When holes in CuRhS2 [R-3m] is calculated with HSE06 + spin-orbit coupling, the maximum power factor per unit relaxation time (PF/τ) at room temperature is 19 ×10¹⁰ W/(m K² s), the maximum power factor per unit relaxation time (PF/τ) at 600 K is 45 ×10¹⁰ W/(m K² s) and the maximum power factor per unit relaxation time (PF/τ) at 900 K is 70 ×10¹⁰ W/(m K² s). We ran HSE06 + spin-orbit coupling on holes in monoclinic SnO5S [No. 15] (remark: The holes are so heavy that they may hop rather than move in bands, which the calculation assumes) and found that its maximum power factor per unit relaxation time (PF/τ) at room temperature is 14 ×10¹⁰ W/(m K² s), its maximum power factor per unit relaxation time (PF/τ) at 600 K is 14 ×10¹⁰ W/(m K² s) and its maximum power factor per unit relaxation time (PF/τ) at 900 K is 14 ×10¹⁰ W/(m K² s). We ran HSE06 + spin-orbit coupling on holes in orthorhombic Mg3HgS4 (magnesium mercury sulfide) [No. 31] and found that its maximum power factor per unit relaxation time (PF/τ) at room temperature is 13 ×10¹⁰ W/(m K² s), its maximum power factor per unit relaxation time (PF/τ) at 600 K is 30 ×10¹⁰ W/(m K² s) and its maximum power factor per unit relaxation time (PF/τ) at 900 K is 39 ×10¹⁰ W/(m K² s). When electrons in Cs3(B12H12)Br [R-3m] is calculated with r2SCAN + spin-orbit coupling, the maximum power factor per unit relaxation time (PF/τ) at room temperature is 4.7 ×10¹⁰ W/(m K² s), the maximum power factor per unit relaxation time (PF/τ) at 600 K is 16 ×10¹⁰ W/(m K² s) and the maximum power factor per unit relaxation time (PF/τ) at 900 K is 31 ×10¹⁰ W/(m K² s).